{"formula": "HfTaN2", "sg": "Pbcm", "case": "F_i", "xc": "DFT (r2SCAN)", "binding energy of one added F atom [eV]": 0.37, "volume that one added F atom takes up [Å³]": 10.9, "change of the cell's net moment with one F atom added [μB]": 0.00}
{"formula": "Mg3Si2", "sg": "P4/mbm", "case": "F_i", "xc": "DFT (r2SCAN)", "binding energy of one added F atom [eV]": 4.68, "volume that one added F atom takes up [Å³]": 4.9, "change of the cell's net moment with one F atom added [μB]": 0.00}